Simulation summary

- hexagonal SnNbS2 in P63/mmc, no. 194, structure optimized with r2SCAN: PBEsol + Boltzmann transport with a constant mean free path (remark: not checked against measurements) transverse orbital magnetoresistance Δρ/ρ at Bλ = 100 T nm (averaged over three axes) 1.5 %, transverse orbital magnetoresistance Δρ/ρ at Bλ = 1000 T nm (averaged over three axes) 23 %, longitudinal orbital magnetoresistance Δρ/ρ at Bℓ = 100 T nm, averaged over three axes 0.64 %, longitudinal orbital magnetoresistance Δρ/ρ at Bℓ = 1000 T nm, averaged over three axes 4.5 %
- tetragonal Hf2Pd in I4/mmm, no. 139, structure optimized with r2SCAN: r²SCAN + Boltzmann transport with a constant mean free path (remark: not checked against measurements) transverse orbital magnetoresistance Δρ/ρ at Bλ = 100 T nm (averaged over three axes) 0.56 %, transverse orbital magnetoresistance Δρ/ρ at Bλ = 1000 T nm (averaged over three axes) 21 %, longitudinal orbital magnetoresistance Δρ/ρ at Bℓ = 100 T nm, averaged over three axes 0.30 %, longitudinal orbital magnetoresistance Δρ/ρ at Bℓ = 1000 T nm, averaged over three axes 12 %
- Cu3Au-type PtCu3, structure optimized with r2SCAN: r²SCAN with spin–orbit coupling + Boltzmann transport with a constant mean free path (remark: not checked against measurements) transverse orbital magnetoresistance Δρ/ρ at Bλ = 100 T nm (averaged over three axes) 0.71 %, transverse orbital magnetoresistance Δρ/ρ at Bλ = 1000 T nm (averaged over three axes) 18 %, longitudinal orbital magnetoresistance Δρ/ρ at Bℓ = 100 T nm, averaged over three axes 0.10 %, longitudinal orbital magnetoresistance Δρ/ρ at Bℓ = 1000 T nm, averaged over three axes 2.8 %
- hexagonal Hf5Ir3 in P63/mcm, no. 193, structure optimized with r2SCAN: LAK + Boltzmann transport with a constant mean free path (remark: not checked against measurements) transverse orbital magnetoresistance Δρ/ρ at Bλ = 100 T nm (averaged over three axes) 5.0 %, transverse orbital magnetoresistance Δρ/ρ at Bλ = 1000 T nm (averaged over three axes) 97 %, longitudinal orbital magnetoresistance Δρ/ρ at Bℓ = 100 T nm, averaged over three axes 2.3 %, longitudinal orbital magnetoresistance Δρ/ρ at Bℓ = 1000 T nm, averaged over three axes 27 %
- orthorhombic YCoGe2 in Cmcm, no. 63, at the r2SCAN equilibrium geometry, lattice constants ordered c < a < b: r²SCAN with spin–orbit coupling + Boltzmann transport with a constant mean free path (remark: not checked against measurements) transverse orbital magnetoresistance Δρ/ρ at Bλ = 100 T nm (averaged over three axes) 1.4 %, transverse orbital magnetoresistance Δρ/ρ at Bλ = 1000 T nm (averaged over three axes) 37 %, longitudinal orbital magnetoresistance Δρ/ρ at Bℓ = 100 T nm, averaged over three axes 0.62 %, longitudinal orbital magnetoresistance Δρ/ρ at Bℓ = 1000 T nm, averaged over three axes 17 %
- orthorhombic PdSn4 in Ccce, no. 68, at the r2SCAN equilibrium geometry, lattice constants ordered c < a < b: r²SCAN + Boltzmann transport with a constant mean free path (remark: not checked against measurements) transverse orbital magnetoresistance Δρ/ρ at Bλ = 100 T nm (averaged over three axes) 6.1 %, transverse orbital magnetoresistance Δρ/ρ at Bλ = 1000 T nm (averaged over three axes) 140 %, longitudinal orbital magnetoresistance Δρ/ρ at Bℓ = 100 T nm, averaged over three axes 2.4 %, longitudinal orbital magnetoresistance Δρ/ρ at Bℓ = 1000 T nm, averaged over three axes 31 %
- tetragonal YCu2Ge2 in I4/mmm, no. 139, structure optimized with r2SCAN: r²SCAN with spin–orbit coupling + Boltzmann transport with a constant mean free path (remark: not checked against measurements) transverse orbital magnetoresistance Δρ/ρ at Bλ = 100 T nm (averaged over three axes) 0.92 %, transverse orbital magnetoresistance Δρ/ρ at Bλ = 1000 T nm (averaged over three axes) 25 %, longitudinal orbital magnetoresistance Δρ/ρ at Bℓ = 100 T nm, averaged over three axes 0.66 %, longitudinal orbital magnetoresistance Δρ/ρ at Bℓ = 1000 T nm, averaged over three axes 17 %
- CsCl-type CaPd in Pm-3m, no. 221, structure optimized with r2SCAN: PBEsol + Boltzmann transport with a constant mean free path (remark: not checked against measurements) transverse orbital magnetoresistance Δρ/ρ at Bλ = 100 T nm (averaged over three axes) 1.1 %, transverse orbital magnetoresistance Δρ/ρ at Bλ = 1000 T nm (averaged over three axes) 39 %, longitudinal orbital magnetoresistance Δρ/ρ at Bℓ = 100 T nm, averaged over three axes 0.048 %, longitudinal orbital magnetoresistance Δρ/ρ at Bℓ = 1000 T nm, averaged over three axes 0.59 %
- AuCd3 in P63cm, r2SCAN structure: PBEsol + Boltzmann transport with a constant mean free path (remark: not checked against measurements) transverse orbital magnetoresistance Δρ/ρ at Bλ = 100 T nm (averaged over three axes) 10 %, transverse orbital magnetoresistance Δρ/ρ at Bλ = 1000 T nm (averaged over three axes) 130 %, longitudinal orbital magnetoresistance Δρ/ρ at Bℓ = 100 T nm, averaged over three axes 5.6 %, longitudinal orbital magnetoresistance Δρ/ρ at Bℓ = 1000 T nm, averaged over three axes 46 %
- hexagonal Mo5Ge3C in P63/mcm, no. 193, structure optimized with r2SCAN: r²SCAN with spin–orbit coupling + Boltzmann transport with a constant mean free path (remark: not checked against measurements) transverse orbital magnetoresistance Δρ/ρ at Bλ = 100 T nm (averaged over three axes) 2.1 %, transverse orbital magnetoresistance Δρ/ρ at Bλ = 1000 T nm (averaged over three axes) 59 %, longitudinal orbital magnetoresistance Δρ/ρ at Bℓ = 100 T nm, averaged over three axes 0.90 %, longitudinal orbital magnetoresistance Δρ/ρ at Bℓ = 1000 T nm, averaged over three axes 18 %
- tetragonal PdBi2, structure optimized with r2SCAN: PBEsol + Boltzmann transport with a constant mean free path (remark: not checked against measurements; without dispersion, so weakly bound layers or chains may lie too far apart; the lattice has imaginary phonons at 295 K in one or more functionals) transverse orbital magnetoresistance Δρ/ρ at Bλ = 100 T nm (averaged over three axes) 1.2 %, transverse orbital magnetoresistance Δρ/ρ at Bλ = 1000 T nm (averaged over three axes) 41 %, longitudinal orbital magnetoresistance Δρ/ρ at Bℓ = 100 T nm, averaged over three axes 0.66 %, longitudinal orbital magnetoresistance Δρ/ρ at Bℓ = 1000 T nm, averaged over three axes 19 %
- tetragonal NiRhAs in P4/nmm, no. 129, structure optimized with r2SCAN: PBEsol + Boltzmann transport with a constant mean free path (remark: not checked against measurements) transverse orbital magnetoresistance Δρ/ρ at Bλ = 100 T nm (averaged over three axes) 1.2 %, transverse orbital magnetoresistance Δρ/ρ at Bλ = 1000 T nm (averaged over three axes) 42 %, longitudinal orbital magnetoresistance Δρ/ρ at Bℓ = 100 T nm, averaged over three axes 1.1 %, longitudinal orbital magnetoresistance Δρ/ρ at Bℓ = 1000 T nm, averaged over three axes 29 %
- LaAuSb2 in P4/nmm, r2SCAN structure: HSE06 + Boltzmann transport with a constant mean free path (remark: not checked against measurements; without dispersion, so weakly bound layers or chains may lie too far apart) transverse orbital magnetoresistance Δρ/ρ at Bλ = 100 T nm (averaged over three axes) 2.0 %, transverse orbital magnetoresistance Δρ/ρ at Bλ = 1000 T nm (averaged over three axes) 67 %, longitudinal orbital magnetoresistance Δρ/ρ at Bℓ = 100 T nm, averaged over three axes 0.98 %, longitudinal orbital magnetoresistance Δρ/ρ at Bℓ = 1000 T nm, averaged over three axes 12 %
- tetragonal Ta2Se8I in I422, no. 97, structure optimized with r2SCAN: r²SCAN + Boltzmann transport with a constant mean free path (remark: not checked against measurements; without dispersion, so weakly bound layers or chains may lie too far apart) transverse orbital magnetoresistance Δρ/ρ at Bλ = 100 T nm (averaged over three axes) 4.7 %, transverse orbital magnetoresistance Δρ/ρ at Bλ = 1000 T nm (averaged over three axes) 54 %, longitudinal orbital magnetoresistance Δρ/ρ at Bℓ = 100 T nm, averaged over three axes 4.4 %, longitudinal orbital magnetoresistance Δρ/ρ at Bℓ = 1000 T nm, averaged over three axes 62 %
- orthorhombic TaRhSi in Pnma, no. 62, r2SCAN-relaxed structure, b < a < c: r²SCAN + Boltzmann transport with a constant mean free path (remark: not checked against measurements) transverse orbital magnetoresistance Δρ/ρ at Bλ = 100 T nm (averaged over three axes) 2.7 %, transverse orbital magnetoresistance Δρ/ρ at Bλ = 1000 T nm (averaged over three axes) 99 %, longitudinal orbital magnetoresistance Δρ/ρ at Bℓ = 100 T nm, averaged over three axes 1.3 %, longitudinal orbital magnetoresistance Δρ/ρ at Bℓ = 1000 T nm, averaged over three axes 28 %
- cubic Rb2SbBr6 in Fm-3m, no. 225, structure optimized with r2SCAN: HSE06 + Boltzmann transport with a constant mean free path (remark: not checked against measurements; without dispersion, so weakly bound layers or chains may lie too far apart) transverse orbital magnetoresistance Δρ/ρ at Bλ = 100 T nm (averaged over three axes) 0.23 %, transverse orbital magnetoresistance Δρ/ρ at Bλ = 1000 T nm (averaged over three axes) 15 %, longitudinal orbital magnetoresistance Δρ/ρ at Bℓ = 100 T nm, averaged over three axes 0.41 %, longitudinal orbital magnetoresistance Δρ/ρ at Bℓ = 1000 T nm, averaged over three axes 19 %
- orthorhombic Lu3Ir2Ge3 in Cmcm, no. 63, r²SCAN geometry, a < b < c setting: HSE06 + Boltzmann transport with a constant mean free path (remark: not checked against measurements) transverse orbital magnetoresistance Δρ/ρ at Bλ = 100 T nm (averaged over three axes) 1.4 %, transverse orbital magnetoresistance Δρ/ρ at Bλ = 1000 T nm (averaged over three axes) 40 %, longitudinal orbital magnetoresistance Δρ/ρ at Bℓ = 100 T nm, averaged over three axes 0.54 %, longitudinal orbital magnetoresistance Δρ/ρ at Bℓ = 1000 T nm, averaged over three axes 9.0 %
- tetragonal Li4RhH5 in I4/mmm, no. 139, structure optimized with r2SCAN: PBEsol + Boltzmann transport with a constant mean free path (remark: not checked against measurements) transverse orbital magnetoresistance Δρ/ρ at Bλ = 100 T nm (averaged over three axes) 0.42 %, transverse orbital magnetoresistance Δρ/ρ at Bλ = 1000 T nm (averaged over three axes) 19 %, longitudinal orbital magnetoresistance Δρ/ρ at Bℓ = 100 T nm, averaged over three axes 0.16 %, longitudinal orbital magnetoresistance Δρ/ρ at Bℓ = 1000 T nm, averaged over three axes 4.9 %
- WAlB in Cmcm, r2SCAN structure, axes c < a < b: LAK + Boltzmann transport with a constant mean free path (remark: not checked against measurements) transverse orbital magnetoresistance Δρ/ρ at Bλ = 100 T nm (averaged over three axes) 2.8 %, transverse orbital magnetoresistance Δρ/ρ at Bλ = 1000 T nm (averaged over three axes) 73 %, longitudinal orbital magnetoresistance Δρ/ρ at Bℓ = 100 T nm, averaged over three axes 1.3 %, longitudinal orbital magnetoresistance Δρ/ρ at Bℓ = 1000 T nm, averaged over three axes 23 %
- Ir2ZnB2 in I4/mmm, r2SCAN structure: HSE06 + Boltzmann transport with a constant mean free path (remark: not checked against measurements) transverse orbital magnetoresistance Δρ/ρ at Bλ = 100 T nm (averaged over three axes) 3.9 %, transverse orbital magnetoresistance Δρ/ρ at Bλ = 1000 T nm (averaged over three axes) 110 %, longitudinal orbital magnetoresistance Δρ/ρ at Bℓ = 100 T nm, averaged over three axes 1.9 %, longitudinal orbital magnetoresistance Δρ/ρ at Bℓ = 1000 T nm, averaged over three axes 20 %
- orthorhombic Rh5Si3 in Pbam, no. 55, at the r2SCAN equilibrium geometry, lattice constants ordered c < a < b: PBEsol + Boltzmann transport with a constant mean free path (remark: not checked against measurements) transverse orbital magnetoresistance Δρ/ρ at Bλ = 100 T nm (averaged over three axes) 2.8 %, transverse orbital magnetoresistance Δρ/ρ at Bλ = 1000 T nm (averaged over three axes) 60 %, longitudinal orbital magnetoresistance Δρ/ρ at Bℓ = 100 T nm, averaged over three axes 1.2 %, longitudinal orbital magnetoresistance Δρ/ρ at Bℓ = 1000 T nm, averaged over three axes 25 %
- orthorhombic Ru2Si in Pnma, no. 62, r2SCAN-relaxed structure, b < a < c: PBEsol + Boltzmann transport with a constant mean free path (remark: not checked against measurements) transverse orbital magnetoresistance Δρ/ρ at Bλ = 100 T nm (averaged over three axes) 1.7 %, transverse orbital magnetoresistance Δρ/ρ at Bλ = 1000 T nm (averaged over three axes) 37 %, longitudinal orbital magnetoresistance Δρ/ρ at Bℓ = 100 T nm, averaged over three axes 0.78 %, longitudinal orbital magnetoresistance Δρ/ρ at Bℓ = 1000 T nm, averaged over three axes 16 %
- Pt3Ge in I4/mcm, r2SCAN structure: LAK + Boltzmann transport with a constant mean free path (remark: not checked against measurements; the lattice has imaginary phonons at 295 K in one or more functionals) transverse orbital magnetoresistance Δρ/ρ at Bλ = 100 T nm (averaged over three axes) 4.3 %, transverse orbital magnetoresistance Δρ/ρ at Bλ = 1000 T nm (averaged over three axes) 140 %, longitudinal orbital magnetoresistance Δρ/ρ at Bℓ = 100 T nm, averaged over three axes 1.0 %, longitudinal orbital magnetoresistance Δρ/ρ at Bℓ = 1000 T nm, averaged over three axes 12 %
- tetragonal La2Pd2In in P4/mbm, no. 127, structure optimized with r2SCAN: HSE06 + Boltzmann transport with a constant mean free path (remark: not checked against measurements) transverse orbital magnetoresistance Δρ/ρ at Bλ = 100 T nm (averaged over three axes) 4.1 %, transverse orbital magnetoresistance Δρ/ρ at Bλ = 1000 T nm (averaged over three axes) 81 %, longitudinal orbital magnetoresistance Δρ/ρ at Bℓ = 100 T nm, averaged over three axes 1.6 %, longitudinal orbital magnetoresistance Δρ/ρ at Bℓ = 1000 T nm, averaged over three axes 24 %